Computed values

* α-MoB2 in P6/mmm, Nb substituting for Mo, 5.56% Nb: LDA density of states within about 0.4 eV of the Fermi energy 0.467 states/eV per atom